formula; case; functional; remark; result
a shorted capacitor of polar (Pca21) Hf0.5Zr0.5O2 (001) between O-ended IrO2(100) electrodes; 8 cation planes thick, ordered alloy, rutile IrO2 strained to fit the film, abrupt single-domain model, polarization counted from cubic fluorite, with 1/2 O removed and 1/2 F added for each outermost cation at its top interface, polarized toward the top interface, planes counted from the interface that the polarization points away from; r2SCAN+rVV10; "not checked against measurements; an electrode reconstructed; the film became distorted at an interface"; "density of states at the Fermi level in cation plane 1 0.052 per eV per cation; density of states at the Fermi level in cation plane 2 0.0032 per eV per cation; density of states at the Fermi level in cation plane 3 0.00040 per eV per cation; density of states at the Fermi level in cation plane 4 2.6e-05 per eV per cation; density of states at the Fermi level in cation plane 5 1e-05 per eV per cation; density of states at the Fermi level in cation plane 6 0.00013 per eV per cation"
a shorted capacitor of monoclinic (P21/c) ZrO2 (001) between Pt(110) electrodes; 8 cation planes thick, clamped to the polar phase's lattice, twofold axis a along the polar phase's long axis, fcc Pt strained to fit the film, abrupt single-domain model, planes counted from an interface, mean of both sides; r2SCAN+rVV10; "not checked against measurements; the electrode is strained by up to 5.3%; an electrode reconstructed"; "density of states at the Fermi level in cation plane 1 0.035 per eV per cation; density of states at the Fermi level in cation plane 2 0.00165 per eV per cation; density of states at the Fermi level in cation plane 3 9.95e-05 per eV per cation; density of states at the Fermi level in cation plane 4 5.3e-06 per eV per cation"
ferroelectric Pca2_1 HfO₂(111) film sandwiched between Ru(0001) electrodes under short-circuit conditions; 6 cation planes thick, hcp Ru strained to fit the film, abrupt single-domain model, polarization counted from cubic fluorite, with 1/2 H added for each outermost cation at its top interface, polarized toward the top interface, planes counted from the interface that the polarization points away from; r2SCAN+rVV10; not checked against measurements; "density of states at the Fermi level in cation plane 1 0.10 per eV per cation; density of states at the Fermi level in cation plane 2 0.0052 per eV per cation; density of states at the Fermi level in cation plane 3 0.00026 per eV per cation; density of states at the Fermi level in cation plane 4 0.00019 per eV per cation; density of states at the Fermi level in cation plane 5 0.0045 per eV per cation; density of states at the Fermi level in cation plane 6 0.081 per eV per cation"